Calculated properties

Within DFT-PBE, AlB2-type TiB₂ (P6/mmm) (+2% biaxial strain in (0001), no Poisson relaxation) is found to have a calculated band-gap energy of 0.00 eV. In the lab, unstrained TiB2 (P6/mmm) shows a band gap of 0 eV (a metal, no gap). ordered Sc₀.₅In₀.₅N (R3m) (at 10 GPa) was studied in DFT-HSE06, where its calculated band-gap energy equals 2.56 eV. InAlN2 (P3m1) (-3.6% biaxial strain in the (10-10) plane) was studied in DFT-PBEsol, where its calculated band-gap energy equals 1.04 eV. Experiment gives Al0.5In0.5N (alloy, wurtzite, P63mc) an optical gap of 2.56 eV (film, sputtered on sapphire, degenerate n-type 10^20-10^21 cm-3, Burstein-Moss shifted). Within HSE06@PBE, MgAl2O4 spinel (Fd-3m) is found to have a calculated band-gap energy of 7.06 eV. Within HSE06@PBE, ZnAl₂O₄ spinel (Fd-3m) is found to have a calculated band-gap energy of 5.95 eV. zinc-blende ZnSe (F-43m) (+2% uniaxial strain along [111], other dimensions held) was studied in DFT-PBEsol, where its calculated band-gap energy equals 1.12 eV. When unstrained ZnSe (zincblende, F-43m) is measured, the band gap is 2.67 eV. SiPt (Pmma) was studied in DFT-PBEsol, where its calculated band-gap energy equals 0.00 eV. Experimentally, SiPt (phase not stated) has a band gap of 0 eV (metallic, no gap). Within HSEsol, delafossite CuInO₂ (R-3m) (at 3 GPa) is found to have a calculated band-gap energy of 1.81 eV. Within DFT (LDA), CuPt (P-6m2) is found to have a calculated band-gap energy of 0.00 eV. Within mBJ, beta-NaN₃ (at 5 GPa) is found to have a calculated band-gap energy of 5.06 eV. D03 Cu₃Al (+2.4% biaxial strain in (001), no Poisson relaxation) was studied in DFT-PBE, where its calculated band-gap energy equals 0.00 eV. ZrNbN (P3m1) (at the lattice parameters of ZrWN) was studied in DFT-PBE, where its calculated band-gap energy equals 0.00 eV.